Calculated properties

According to r2SCAN, N on S's site next to W on Mo's site in 2H-MoS2 (space group P63/mmc) (2H polytype, at the measured lattice, charge 0, Cs symmetry, local vibrational mode: the 3rd highest of 3) has a harmonic wavenumber of 552 1/cm and a harmonic LVM frequency (defect nitrogen as ¹⁵N instead of ¹⁴N) of 535 1/cm.
At the r2SCAN ΔSCF level, Ti on Zr's site next to interstitial F in monoclinic ZrO2 (space group P21/c) (charge -1, atom: F with 3 Zr at 2.22 to 2.34 Å and 6 O at 2.29 to 2.63 Å, part of the defect) (remark: such values missed their lab check, which had only other elements) shows a F 1s binding energy minus that of fluorine substituting for oxygen in charge state +1 of -1.79 eV, an initial-state contribution to the F 1s core-level shift relative to substitutional F on the O site in charge state +1 of -1.61 eV and a F 1s XPS shift due to final-state effects (referenced to fluorine substituting for oxygen in the +1 charge state) of -0.18 eV.
At the r2SCAN level, a vacancy–hafnium defect pair (V_La–Hf_La) in A-La2O3 (in its lowest form at each charge) (remark: not checked against measurements) shows a lowest eigenvalue of the elastic dipole tensor in charge state -2, with the Fermi level at the VBM (positive for lattice expansion) of -0.7 eV, an elastic dipole P_mid (intermediate eigenvalue, positive for outward expansion of the crystal), charge -2, EF = VBM of 4.2 eV and a largest principal value of the elastic dipole tensor in charge state -2 with the Fermi level at the VBM (positive for lattice expansion) of 5.5 eV.
At the PBEsol level, the band of the O-H stretch of hydrogen-bonded OH bonded to Ru and Si (one mode per cell) at the reacting site after the step O-Ru(C5H5)(CO)2* + H2O → O-Ru(OH)(CO)2* + CpH (earlier: RuCpEt(CO)2 binds at O-H and loses Et as C2H6) on (101)-oriented alpha-cristobalite SiO2 with 4.9 Q3 Si-OH surface sites per nm² (1.6 nm² cell) (remark: not checked against measurements; the product may have lower forms) shows an IR intensity per cell from the dynamic dipole normal to the surface of 74 km/mol.
At the r2SCAN level, an O atom (bonded to 2 In and 2 Ga; 2.71 Å from the defect) at an O vacancy holding two H (charge 0; as two H on metals; the missing O was bonded to 2 In and 2 Ga; nearest metals Ga at 2.2 Å, In at 2.3 Å, In at 2.4 Å, Ga at 2.5 Å and In at 3.4 Å) in amorphous In-Ga-Zn oxide (In:Ga:Zn = 2:3:1) (remark: such values missed their lab check; a learned potential made the glass; the sign means little, as η is near 1) shows a NQCC C_Q for ¹⁷O of -2.80 MHz and a quadrupolar asymmetry parameter ηQ of 0.91.
According to r2SCAN on HSE06 geometries, a tantalum–lanthanum defect pair (Ta_Hf–La_Hf) in ferroelectric orthorhombic HfO2 (charge -1, spin 1/2, about C1 symmetry, nucleus: Ta with 7 O at 1.94 to 2.26 Å, part of the defect and with the most spin) (remark: the electron may be partly the host's own) has a ∫(ρ↑ − ρ↓) dV over the atom's Voronoi cell of 0.637 electrons.
At the HSE06 ΔSCF on r2SCAN geometries level, Ti on Al's site next to Zn on Al's site in wurtzite AlN (space group P63mc) (charge 0, atom: Zn with 4 N at 2.00 to 2.07 Å, part of the defect) (remark: such values missed their lab check, which had only other elements) shows a Zn 2p binding energy minus that of zinc substituting for aluminum in charge state -1 of 0.64 eV.
According to rev-vdW-DF2, the band of the Si-N stretch of NH2 bonded to Si (mixed with the motion of the slab's own bonds; one mode per cell) at the reacting site after the step N-HfCl2(NH2)* + NH3 → N-HfCl(NH2)2* + HCl (earlier: HfCl4 binds at N-H and loses Cl as HCl, then NH3 replaces the grafted group's Cl with NH2, releasing HCl) on β-Si3N4(0001) with 6.0 NH2 and 6.0 NH per nm² (1.5 nm² cell) (remark: such values missed their lab check in r2SCAN+rVV10; the product may have lower forms; less sure, as it couples to atoms that were held) has a harmonic wavenumber of 802 1/cm.
According to BEEF-vdW on rev-vdW-DF2 geometries, an ordered monolayer of the amine C12H27N (R-NH2 → RNH2*, R = dodecyl) on bare Ir(111) (3.93 molecules per nm², 1 per cell) (remark: not checked against measurements; a thicker slab probably binds a little more strongly) has a ΔE_rxn per molecule (vs uncoated surface + gas, negative if favourable) of -1.46 eV.
At the one-shot HSE06 on r2SCAN+rVV10 orbitals and geometries level, an unsupported 6-cation-layer slab model of the rutile (P42/mnm) TiO2 (110) surface (2×1 cell, bare, doped with 2 Al for Ti and 1 O vacancy per 38 Å² cell, dopants in the middle layers) (remark: not checked against measurements; the k-mesh can miss a band edge) shows an E_vac − E_VBM at the surface with the higher E_vac of 8.38 eV and an ionisation energy on the lower-vacuum-level side of 8.04 eV.
According to RPBE+D4, P substituting for Al at the coincidence interface of NiAl(110) with two sheets of graphene (one solute atom per 1.04 nm², matched at 9:20 surface cells, rotated by 30°, graphene strained by 0.8% and -1.2%) (remark: the same calculation in r2SCAN missed its lab check; an idealized interface, with no sites tried inside the graphene) has a free-surface minus interface segregation energy per solute atom (Rice-Wang, negative = embrittling), with the solute on the NiAl fracture surface of 0.00 eV.
According to r2SCAN ΔSCF, an O atom (of a hydroxyl; neighbours Ga at 1.86 Å (which has 4 O), Ga at 1.91 Å (5 O); H at 0.991 Å; 0.99 Å from the defect) at interstitial H (charge -1; as a hydroxyl; nearest metals Ga at 2.5 Å, Ga at 2.5 Å, Ga at 2.7 Å, Ga at 3.2 Å and Ga at 3.2 Å) in amorphous form of Ga2O3 (remark: a learned potential made the glass; metals trap two of the electrons; without the cell's charged background, about 0.2 eV higher per unit of positive charge) has a ΔBE(O 1s) relative to the O mean in the defect-free film of 0.43 eV.
At the optB86b-vdW on r2SCAN geometries level, vacancy-mediated migration of rhodium in HfC (space group Fm-3m) (on C's site, paired with a vacancy of C) (remark: the same calculation in r2SCAN missed its lab check) shows an activation energy of diffusion at a fixed vacancy concentration of 2.87 eV.
At the harmonic transition-state theory on RPBE//rev-vdW-DF2 level, N2H4(ad) → 2 NH2(ad) on Mo(110) (CH2CHCHCH2 precoverage: 1.8 nm⁻²) (1.12 nm² cell) (remark: the layer has a lower arrangement that the search missed) shows a lg(k_fwd/s⁻¹) at 200 °C of 11.4, a lg(k_fwd/s⁻¹) at 300 °C of 11.7, a lg(k_fwd/s⁻¹) at 400 °C of 11.9 and a log₁₀(k_−1/s⁻¹), reverse step, per site with θ = 1 for each reacting adsorbate, T = 300 °C of -14.2.
At the r2SCAN level, interstitial W in amorphous LaAlO3 (charge +2, mean over cells' lowest sites) (remark: a learned potential made the glass) shows a Bader charge of W of 1.38 e and a total magnetic moment of 2 Bohr magnetons.
At the r2SCAN level, an interstitial nitrogen atom (N_i) in zircon-type ZrSiO4 (remark: the spin is unsure; a lower state may be missing; this charge state isn't settled) shows a μ_N in the PAW sphere at defect charge state q = +4 of 0.31 Bohr magnetons and a μ_N in the PAW sphere at defect charge state q = 0 of 0.42 Bohr magnetons.